[HSE06] monoclinic NiRu3 (C2/m): D(E) averaged from about 0.2 eV below to about 0.2 eV above EF = 0.837 states/eV per atom, mean Fermi velocity ⟨vF⟩ = 5.124 10⁵ m/s, arithmetic mean of the Voigt and Reuss shear moduli = 176.4 GPa, aggregate Young's modulus Y (VRH) = 446.4 GPa, VRH Poisson's ratio = 0.265, longitudinal acoustic velocity (polycrystalline average) = 6.821 km/s
[r2SCAN+rVV10] orthorhombic B2TiZr (Amm2): D(E) averaged from about 0.2 eV below to about 0.2 eV above EF = 0.625 states/eV per atom, mean Fermi velocity ⟨vF⟩ = 3.464 10⁵ m/s, ħω_p (directional average) = 4.551 eV, direction-averaged ρλ = 10.22 10⁻¹⁶ Ω m²
[LDA] trigonal S5TeZr3 (P3m1): D(E) averaged from about 0.2 eV below to about 0.2 eV above EF = 0.219 states/eV per atom
[PBEsol+SOC] cubic AgAlSr2 (Fm-3m): D(E) averaged from about 0.2 eV below to about 0.2 eV above EF = 0.818 states/eV per atom, mean Fermi velocity ⟨vF⟩ = 4.231 10⁵ m/s
[LDA] Cd4SSe2Te (P4/mmm): D(E) averaged from about 0.2 eV below to about 0.2 eV above EF = 0.282 states/eV per atom
[r²SCAN] trigonal AsIn3NSb (P3m1), uniaxial ε_[1-100] = +1%, ε⊥ = 0: D(E) averaged from about 0.2 eV below to about 0.2 eV above EF = 0.154 states/eV per atom, direction-averaged ρλ = 71.40 10⁻¹⁶ Ω m², E_strained − E_unstrained = 0.573 meV/atom, axial stress under uniaxial loading (tensile positive) = 0.757 GPa
[r²SCAN] Ir5Pt3 (P4/mmm), on the lattice of Ir5Rh3: D(E) averaged from about 0.2 eV below to about 0.2 eV above EF = 1.139 states/eV per atom
[HSE12s+SOC] trigonal AlBaGe2In (P3m1): D(E) averaged from about 0.2 eV below to about 0.2 eV above EF = 0.056 states/eV per atom
[LDA] Pb4GeSn3 (Cmm2), +3.6% uniaxial strain along [001], other dimensions held: D(E) averaged from about 0.2 eV below to about 0.2 eV above EF = 0.209 states/eV per atom, E_strained − E_unstrained = 7.297 meV/atom, axial stress under uniaxial loading (tensile positive) = 1.777 GPa
[OFR2] tetragonal CGa2Mn2Y (P4/mmm), uniaxial ε_[100] = -3%, ε⊥ = 0: D(E) averaged from about 0.2 eV below to about 0.2 eV above EF = 0.464 states/eV per atom, DOS spin polarization near EF = -10.31 %, maximum atom-resolved spin moment = 2.165 Bohr magnetons
[MS2] tetragonal N4Sc4Ti (I4/m): D(E) averaged from about 0.2 eV below to about 0.2 eV above EF = 0.405 states/eV per atom
[vdW-DF2] hexagonal AlMg2Ru (P63/mmc): D(E) averaged from about 0.2 eV below to about 0.2 eV above EF = 0.495 states/eV per atom
[HSE06] hexagonal NbPtZn (P-6m2): D(E) averaged from about 0.2 eV below to about 0.2 eV above EF = 0.329 states/eV per atom, mean Fermi velocity ⟨vF⟩ = 6.747 10⁵ m/s
[HSE03] tetragonal HfNbO4 (I-4m2), at 12 GPa: D(E) averaged from about 0.2 eV below to about 0.2 eV above EF = 0.571 states/eV per atom
[PBEsol] orthorhombic CuV5 (Cmmm): D(E) averaged from about 0.2 eV below to about 0.2 eV above EF = 1.209 states/eV per atom, arithmetic mean of the Voigt and Reuss shear moduli = 55.99 GPa, aggregate Young's modulus Y (VRH) = 153.1 GPa, VRH Poisson's ratio = 0.367, longitudinal acoustic velocity (polycrystalline average) = 6.200 km/s, S-wave velocity of the polycrystalline material = 2.839 km/s
[r²SCAN] tetragonal AgCu2W (P4/mmm): D(E) averaged from about 0.2 eV below to about 0.2 eV above EF = 0.505 states/eV per atom, mean Fermi velocity ⟨vF⟩ = 5.090 10⁵ m/s, ħω_p (directional average) = 5.966 eV, ħω_p,ab = 6.660 eV, free-carrier plasma energy in the c direction = 4.251 eV, direction-averaged ρλ = 10.03 10⁻¹⁶ Ω m²